compound & system & functional & remark & ν̃_harm of the band's lowest-wavenumber component [cm⁻¹] & ω$_{harm}$ (highest mode of the band) [cm⁻¹] \\
\hline
otherwise hydrogen-terminated Si(110) surface & band of the Si-H stretch of SiH bonded to three Si (2 modes per cell) at the reacting site after the step SiH2Cl2(g) → SiH2Cl* + Cl* (at two bonded surface atoms (bare Si and bare Ge)), 1.3 nm² per periodic cell & r2SCAN+rVV10 & the product may have lower forms & 2179 & 2184 \\
hydroxylated α-Al$_{2}$O$_{3}$(0001) with a bridging OH density of 15.3 nm⁻² & band of the antisymmetric Si-C stretch of CH3 bonded to Si (mixed with the Al-O stretch of OH bonded to two Al; rock of CH3 bonded to Si; 2 modes per cell) at the reacting site before the step O-SiMe3* + ZnEt2 → O-ZnEt* + SiMe3Et (earlier: SiMe3(NMe2) binds at O-H and loses NMe2 as HNMe2), 1.4 nm² per periodic cell & r2SCAN+rVV10 & such values missed their lab check in r2SCAN+rVV10 & 660 & 667 \\
amorphous SiO$_{2}$ with 4.1 OH/nm² & band of the Si-O stretch of OH bonded to Si (mixed with the bend of OH bonded to Si; motion of the slab's own bonds; the higher in wavenumber of 2 such; 2 modes per cell) at the reacting site before the step O-H* + (O)2MoCl3* → (O)3MoCl2* + HCl (earlier: MoCl5 binds at O-H and loses Cl as HCl, then the grafted group loses Cl as HCl to another O-H), 1.5 nm² per periodic cell & r2SCAN+rVV10 & such values missed their lab check in r2SCAN+rVV10; one small patch, and a learned potential made the glass; noisy force constants & 928 & 947 \\